## HfSi4TiZr2 (space group Pmm2), pressurized to 6 GPa
DFT (r2SCAN) results
lattice constant a: 3.739 Å
lattice constant b: 7.503 Å
lattice constant c: 4.689 Å
density: 6.578 g/cm³
mean distance to the nearest neighbour: 2.643 Å
shortest distance from Hf to its first shell of neighbours: 2.733 Å

## Al2GaN4Y (space group P3m1), -1% [0001] uniaxial strain
DFT (PBE) results
lattice constant a: 3.303 Å
lattice constant c: 10.70 Å
density: 4.413 g/cm³
mean distance to the nearest neighbour: 1.953 Å
shortest distance from Y to its first shell of neighbours: 2.128 Å
longest distance from Y to its first shell of neighbours: 2.336 Å